compound	symmetry	method	remark	result
NpHg₂Cs₂Se₅	P2/c, #13	r2SCAN+rVV10	-	quadrupole coupling size (Hg) 358 MHz; highest NQR line (Hg) 183 MHz
GaAs₀.₁₂₅P₀.₄₃₇₅Sb₀.₄₃₇₅/GaSb₀.₂₅P₀.₇₅ heterostructure on a (001) Al₀.₃₁₂₅Ga₀.₆₈₇₅As substrate	-	HSE06 with spin–orbit coupling	the electron barrier from the first layer into the second and hole barrier from the first layer into the second missed their lab checks	electron barrier from the first layer into the second -0.025 eV